Calculated properties

formula & space group & system & method & remark & result \\
\hline
GeBiTe3 & P-1 & Si substituting for Ge, 1 in 6 & PET-OMat-S (machine-learned potential) & - & substitution energy 0.48 eV \\
InGa2AlAs4 & P-42m & - & DFT (r2SCAN) & - & unit cell dimension a 5.775 Å; unit-cell edge length c 5.790 Å \\
rhombohedral Al$_{2}$Te$_{6}$Zn$_{3}$ & R3, No. 146 & neutral V$_\text{Te}$ (site 3 of 4), 33-atom host supercell, chemical potentials taken from the elemental phases & DFT (r2SCAN) & - & E$_{form}$ 2.89 eV \\
YScAg4 & Cmmm & (100) surface, 7.6 Å film & MACE-MPA-0 (machine-learned potential) & - & surface energy γ 0.92 J/m2 \\
K2NiF4-type Ba$_{2}$O$_{4}$Zr & - & C$_\text{O}$ (next to 2 Zr), 1 in every 20 substituted & MACE-MPA-0 (machine-learned potential) & - & substitution energy 7.75 eV \\
trigonal CoIr & P$\bar{3}$m1, No. 164 & (10$\bar{1}$0) surface, 4.6 Å slab & hybrid DFT (HSE06) & doubtful & electron work function 5.17 eV \\
orthorhombic In$_{2}$Te & Cmcm, No. 63 & (1 0 0) surface, 8.7 Å slab & hybrid DFT (HSE06) & - & electron work function 4.18 eV \\
tetragonal CaRu$_{4}$Sn$_{6}$ & I$\bar{4}$2m, No. 121 & Bi$_\text{Sn}$ (site 1 of 2), 1 in every 18 substituted & hybrid DFT (HSE06) & - & DOS near E$_{F}$ (about ±0.4 eV) 0.387 states/eV per atom \\
Ba2Pt2Al & R-3m & - & SevenNet-0 (machine-learned potential) & without LO-TO splitting & highest Γ-point phonon frequency 276 cm-1 \\
tetragonal N$_{5}$Nb$_{3}$Ti$_{2}$ & I4/mmm, No. 139 & - & DFT (PBEsol) & without LO-TO splitting & highest Γ-point phonon frequency 603 cm-1 \\
Mg2YAg & F-43m & - & r2SCAN+D3(BJ)+SOC & - & DOS near E$_{F}$ (about ±0.2 eV) 0.534 states/eV per atom; average v$_{F}$ 4.604 10⁵ m/s \\
orthorhombic Sn$_{2}$Sr$_{3}$Zn$_{2}$ & Immm, No. 71 & - & DFT (r2SCAN) & - & DOS near E$_{F}$ (about ±0.4 eV) 0.439 states/eV per atom \\
triclinic Ag$_{5}$In$_{2}$Sn$_{2}$ & P$\bar{1}$, No. 2 & (0 1 0) surface, 20.3 Å slab & DFT (PBEsol) & - & surface energy γ 0.68 J/m2 \\
hexagonal AgPbPr & P6$_{3}$mc, No. 186 & (10$\bar{1}$0) surface, 8.4 Å slab & PBEsol+SOC & not the ground state & net magnetization 0.76 Bohr magnetons per atom \\
orthorhombic Au$_{2}$BiSr$_{2}$ & Cmmm, No. 65 & (1 1 0) surface, 4.5 Å slab & DFT (r2SCAN) & - & surface energy γ 0.78 J/m2 \\
Hf4AlP & P4/mcc & (101) surface, 4.1 Å film & hybrid DFT (HSE06) & doubtful: it includes the strain energy of another functional's geometry & surface energy γ 1.97 J/m2 \\